Calculated properties

compound  system  method  remark  Eel(doublet) − Eel(quartet) [eV]
gaseous CoCp(PF3)⁺  quartet, cation of: (cyclopentadienyl)(trifluorophosphine)cobalt  r2SCAN-D4//ωB97X-D3(BJ)  the doublet is spin-contaminated, so the true gap may differ much; a ground state's spin is unsure  -0.04
gaseous MoCl4(NCMe)⁻  quartet, anion of: (acetonitrile)tetrachloromolybdenum  ωB97M-V//ωB97X-D3(BJ)  -  0.41